{"compound": "amorphous Ga₂O₃ (a-Ga₂O₃)", "system": "O atom (bonded to 3 Ga at 1.87 to 1.99 Å), pristine, quenched model 3", "method": "LAK on r²SCAN geometries", "remark": "such values missed their lab check; a learned potential made the glass", "quadrupole coupling C_Q of ¹⁷O [MHz]": 4.30}
{"compound": "gas-phase reaction [BMe2(SMe)]2 → 2 BMe2(SMe)", "method": "CCSD(T)//PBE0-D3(BJ)", "remark": "not checked against measurements", "dissociation enthalpy at 298 K [kJ/mol]": 39.7}
{"compound": "Mn at the Σ11 (113) symmetric tilt boundary about [11̄0] in fcc Rh", "system": "taking the place of rhodium atoms, 8.35 solute atoms per square nanometre", "method": "r2SCAN meta-GGA", "shortest Mn-Rh distance [Å]": 2.50, "shortest Mn-Mn distance [Å]": 2.69, "Bader charge of the Mn solute [e]": 0.80, "expansion normal to the boundary, relative to the clean one [Å]": -0.02, "magnetic moment of the Mn solute [μB]": 3.72}
{"compound": "aqueous cleavage of the Hf-O bond of Hf(OH)3-OAl(OH)2(H2O) (a cluster model of doped or mixed HfO2) by HF2⁻", "system": "plus 3 explicit H2O, etchant conc. 1 M, route beginning with attachment of the incoming group to the metal", "method": "ωB97M-V/SMD//B3LYP-D4", "remark": "this method missed its lab check; includes the metal's uptake of water; the metal may hold too few waters; forms with a further bridge, which can be much lower, were left out", "Gibbs energy of the product complex relative to the separated reactants (25 °C) [kJ/mol]": -131.8}
{"compound": "slab model of the monoclinic ZrO₂ (110) surface (P21/c, free-standing, 8 cation layers)", "system": "1 × (O → 2 F) per face per cell, cell area 39 Å²", "method": "r²SCAN+rVV10", "remark": "not checked against measurements", "spacing between cation layers 1 and 2 (counted from the surface, mean of both faces) [Å]": 1.419, "spacing between cation layers 2 and 3 (counted from the surface, mean of both faces) [Å]": 2.181, "spacing between cation layers 3 and 4 (counted from the surface, mean of both faces) [Å]": 1.494, "spacing between cation layers 4 and 5 (counted from the surface, mean of both faces) [Å]": 2.146}
{"compound": "amorphous 1:2:1 indium-gallium-zinc oxide", "system": "O atom (bonded to 1 In, 1 Ga and 1 Zn; 3.43 Å from the defect) at an O vacancy holding one H (charge -1; as H on metal; the missing O was bonded to 2 In and 1 Ga; nearest metals Ga at 1.6 Å, In at 1.9 Å, In at 2.3 Å, In at 3.2 Å and Zn at 3.3 Å)", "method": "r2SCAN meta-GGA", "remark": "not checked against measurements; a learned potential made the glass; metals trap two of the electrons, and in HSE06 such forms are almost never as stable as charge +1; without the cell's charged background, about 0.2 eV higher per unit of positive charge; with the core hole its sign may differ", "initial-state O 1s binding-energy shift (relative to its element's mean in the defect-free film) [eV]": -0.01, "initial-state O 1s binding-energy shift (relative to the same atom without the defect) [eV]": -0.01}
{"compound": "amorphous 3:1:1 indium-gallium-zinc oxide", "system": "In atom (bonded to 6 O; 3.81 Å from the defect) at an O vacancy (charge 0; the missing O was bonded to 3 In; nearest metals In at 1.9 Å, In at 1.9 Å, In at 2.0 Å, Ga at 3.5 Å and In at 3.8 Å)", "method": "r2SCAN meta-GGA", "remark": "such values missed their lab check, which had only other elements; a learned potential made the glass", "quadrupole coupling C_Q of ¹¹⁵In [MHz]": -140, "field-gradient asymmetry η": 0.26}
{"compound": "Ni-terminated δ-Ni₂Si(100) with Mo substituted for one Si atom 0.6 Å below the surface", "system": "axis convention b < a < c", "method": "rev-vdW-DF2", "remark": "this method missed its lab check on pure metals; reference state: metastable, as a structure with a displaced host atom lies lower", "segregation energy (from the like site 3.5 Å deep, negative if this site is favored) [eV]": -0.15}
{"compound": "4H-SiC", "space_group": "P6₃mc, no. 186", "system": "Si-on-C antisite defect (Si_C), 4H polytype, charge 0, on the C site with 4 Si at 1.89 Å, atom: C with 4 Si at 1.89 to 1.90 Å, 5.0 Å from the defect", "method": "HSE06 ΔSCF on r²SCAN geometries", "remark": "such values missed their lab check", "core-level C 1s binding-energy shift (relative to the same site in the perfect crystal) [eV]": 0.07, "core-level C 1s binding-energy shift (relative to the mean over C's sites in the perfect crystal) [eV]": 0.10}
{"compound": "reaction Ru(C2H4)Cp(CO)2* → RuCp(CO)2* + C2H4* on Ru(0001)", "method": "harmonic transition-state theory on optB88-vdW//rev-vdW-DF2", "remark": "the same calculation in rev-vdW-DF2 missed its lab check on barriers; the barrier may be far too high, as the path may not begin at the reactant's lowest pose", "log10 of the forward rate constant in s⁻¹ (200 °C)": -1.0, "log10 of the forward rate constant in s⁻¹ (300 °C)": 1.3, "log10 of the forward rate constant in s⁻¹ (400 °C)": 2.9, "log10 of the backward rate constant in s⁻¹ (300 °C, per site at unit coverages)": 1.4}
{"compound": "TaN(001)/a-HfO₂/TaN(001) stack with 4.8 extra O atoms per nm²", "system": "O atom (bonded to 3 Hf at 2.09 to 2.15 Å; 4.3 Å into the amorphous HfO2 from the electrode's outer plane) in a stack", "method": "LAK ΔSCF on r²SCAN geometries", "remark": "atoms' shifts narrowly missed their lab check; one small model of the interface; the stack has a lower, rebuilt form; the oxide's binding energies are probably too high", "core-level O 1s binding energy (from the Fermi level, calibrated to one measured line) [eV]": 530.80}
{"compound": "transition state of the gas-phase oxidative addition MoCp(CO)(NO) + HCl → MoHCpCl(CO)(NO)", "system": "singlet pathway", "method": "ωB97X-D3(BJ)", "magnitude of the imaginary frequency [cm-1]": 483, "total Hirshfeld charge on the first reactant's atoms [e]": -0.15}
{"compound": "amorphous 5:1:3 indium-gallium-zinc oxide", "system": "O atom (bonded to 1 In and 2 Ga; 3.05 Å from the defect) at an O vacancy (charge 0; the missing O was bonded to 2 In, 1 Ga and 1 Zn; nearest metals In at 1.6 Å, In at 2.0 Å, Zn at 2.5 Å, Ga at 2.8 Å and Zn at 3.6 Å)", "method": "r2SCAN meta-GGA", "remark": "such values missed their lab check; a learned potential made the glass", "quadrupole coupling C_Q of ¹⁷O [MHz]": 5.30, "field-gradient asymmetry η": 0.22}
{"compound": "second intermediate along the reaction coordinate for Si–O cleavage by NH₂O⁻ in water (SiO₂ modeled as a SiF₃-OSiH₃ cluster)", "system": "3 further explicit waters, etchant at 1 mol/L, associative path; at this point: adduct", "method": "B3LYP-D4/C-PCM", "Si-O distance (bond to the leaving group) [Å]": 1.706, "Si-N distance (new bond) [Å]": 2.041, "angle between the new bond and the bond to the leaving group [degrees]": 176}
{"compound": "amorphous Ga-Zn-O with Ga:Zn = 2:1", "system": "Ga atom (bonded to 5 O; 3.84 Å from the defect) at an O vacancy holding two H (charge +2; as one H on metal and a hydroxyl; the missing O was bonded to 3 Ga; nearest metals Ga at 1.6 Å, Ga at 2.0 Å, Ga at 2.3 Å, Zn at 3.1 Å and Ga at 3.2 Å)", "method": "r2SCAN meta-GGA", "remark": "such values missed their lab check; a learned potential made the glass", "quadrupole coupling C_Q of ⁷¹Ga [MHz]": -18.7, "field-gradient asymmetry η": 0.66}
{"compound": "SiOCN (amorphous, 11 at% H, model formula Si₄₀O₄₀N₁₈C₁₀H₁₄)", "system": "one NH3 molecule, most stable site in a single supercell, center 2.18 Å from the nearest unperturbed host atom, shortest guest–host distance d(N–H) = 2.12 Å", "method": "r²SCAN on r²SCAN+rVV10 geometries", "remark": "not checked against measurements; the glass is a bond-switching model", "solution energy (from the free gas, negative if bound) [eV]": -0.43}